First-principles data

- interstitial H near the Al2O3/In-terminated InP(001) interface, 6.1 Å into the InP from interface 2, the lower cation-terminated (001) face of InP against Al2O3, bonded to 1 P at charge +1, bonded to 1 In at charge -1: HSE (remark: one site in one model; a metastable level; its depth differs with its charge; this method missed its lab check) trap energy E_T − E_V for the 0/-1 transition, with respect to the InP valence band 1.08 eV, E_C − E_t (0/-1, InP) 0.24 eV, trap energy E_T − E_V for the 0/-1 transition, with respect to the a-Al2O3 valence band 2.33 eV, E_C − E_t (0/-1, a-Al2O3) 3.10 eV